Formula	Space group	Theory	Remark	Energy of mixing from WN and VN in the P-6m2 structure [meV/atom]
hexagonal N$_2$VW	No. 189	DFT-r2SCAN	doubtful: the cell and its end members may not have kept one structure	-103.7